{"compound": "Ag6Ga4Al2Se9S3", "space_group": "P1", "method": "r²SCAN", "mean interatomic distance between sulfur and its 4 nearest neighbouring atoms [Å]": 2.410}
{"compound": "AuAgF6", "space_group": "P312", "system": "Pd_Ag center, site fraction 1/6", "method": "r²SCAN+D3(BJ)-ATM", "substitution energy [eV]": 0.13}
{"compound": "Sc2Pt3Sn", "space_group": "P-3m1", "method": "PBEsol", "ΔEf [eV atom⁻¹]": -1.02}
{"compound": "Mo2VSnS8", "space_group": "P3m1", "system": "In_Mo center (site 1 of 2), site fraction 1/6", "method": "r²SCAN", "remark": "doubtful: it includes the strain energy of another functional's geometry", "substitution energy [eV]": 3.92}
{"compound": "AuAg", "space_group": "Pmma", "system": "(001) surface, 10.0 Å film", "method": "vdW-DF-cx", "DOS within ~0.2 eV of EF [states/eV per atom]": 0.286}
{"compound": "MnCo4Ni4", "space_group": "I4/mmm", "system": "(1 0 0) face, 14.8 Å thick", "method": "r²SCAN", "workfunction [eV]": 4.37}
{"compound": "Pd3AuSb8", "space_group": "R-3", "system": "Bi_Sb center (next to 1 Au, 2 Pd and 1 Sb), site fraction 1/16", "method": "PBEsol", "DOS within ~0.4 eV of EF [states/eV per atom]": 0.364}
{"compound": "Sr2IrGe", "space_group": "R3m", "method": "PET-OMAD-S (machine-learned potential)", "ΔEf [eV atom⁻¹]": -0.50}
{"compound": "CdHg2Zn3Te6", "space_group": "Cm", "system": "neutral Zn vacancy (site 2 of 3), 36-atom cell, from the pure elements", "method": "r²SCAN", "defect formation enthalpy ΔHf [eV]": 2.42}
{"compound": "ScZnIn2", "system": "(001) film, about 7 Å thick ({0001} on the underlying hexagonal axes), with Hg for the outermost In", "method": "HISS+SOC", "DOS within ~0.2 eV of EF [states/eV per atom]": 0.404}
{"compound": "Ta2CSb2", "space_group": "R-3m", "system": "Nb substituting for Ta, 1 in 14", "method": "rVV10", "DOS within ~0.4 eV of EF [states/eV per atom]": 0.478}
{"compound": "vanadium(III) sulfide", "space_group": "P-1", "system": "Br_S center (site 2 of 3), site fraction 1/18", "method": "PBEsol+DMFT", "largest long-lived d-shell local moment in the paramagnetic state [μB]": 2.137, "largest equal-time local magnetic moment of any d shell [μB]": 2.529}
{"compound": "MgCd4S5", "space_group": "R3m", "method": "EV93", "me* [m0]": 0.22}
{"compound": "Zr2Ni2Sn", "space_group": "P4_2/mnm", "system": "(1 0 0) face, 7.0 Å thick", "method": "r²SCAN", "surface energy σ [J/m2]": 1.97}
{"compound": "MoMn2Ga", "space_group": "P4/mmm", "system": "W_Mo center, doped with 25% tungsten", "method": "PBEsol+DMFT", "largest long-lived d-shell local moment in the paramagnetic state [μB]": 0.643, "largest equal-time local magnetic moment of any d shell [μB]": 2.063}
{"compound": "Rb2MgMnF6", "space_group": "Fm-3m", "system": "Ca substituting for Mg, 1 in 4", "method": "mBEEF", "total magnetization of the cell [μB]": 20, "largest on-site spin moment [μB]": 4.653}